formula  symmetry  system  method  remark  result
amorphous In-Zn oxide (In:Zn = 1:5)  -  Zn atom (with a share of the trapped electrons; neighbours O at 1.98, 2.00 and 2.18 Å; nearest metal Zn at 2.46 Å; 1.67 Å from the defect) at an O vacancy (charge 0; the missing O was bonded to 4 Zn; nearest metals Zn at 1.7 Å, Zn at 1.7 Å, Zn at 1.8 Å, Zn at 2.4 Å and Zn at 3.2 Å)  r2SCAN  not checked against measurements; a learned potential made the glass; with the core hole its sign may differ  Zn 1s binding energy shift without final-state effects, relative to the Zn average in the defect-free film 0.91 eV; initial-state Zn 1s core-level binding energy shift relative to the same atom in the defect-free structure 0.95 eV
polar o-HfO2 with 6.25% of the cations replaced by La and 1.56% of the O sites left vacant as compensation  -  (001) film at +2% biaxial strain, one quasi-random Hf30La2O63 cell, lowest unconstrained path found for polarization reversal in 32 formula units  PBEsol  not checked against measurements  energy barrier for polarization reversal 33.1 meV per formula unit
amorphous mixed oxide of indium, gallium and zinc in the atomic proportions 3:1:1  -  Ga atom (bonded to 5 O at 1.85 to 2.31 Å), defect-free, quenched sample 6  r²SCAN with semicore states  such values missed their lab check; a learned potential made the glass  gallium-71 quadrupolar coupling C_Q -23.4 MHz
cubic BAs  F-43m  interstitial Co, charge +1, 2 unpaired electrons  r2SCAN  -  d_Co–B (4 nearest B) 2.13 angstrom; Co–B bond-stretching force constant (4 nearest B neighbours) 3.3 eV/Å²; d_Co–As (6 nearest As) 2.48 angstrom; Co–As bond-stretching force constant (6 nearest As neighbours) 4.2 eV/Å²